[ωB97X-D3(BJ)] gas-phase insertion reaction of SiHCl with TaCl₅ giving Ta(SiHCl₂)Cl₄ (remark: an atom bridges the metal and another atom in the product): charge on the tantalum centre in the product by Hirshfeld partitioning = 0.46 e, charge on the silicon centre in the product by Hirshfeld partitioning = 0.20 e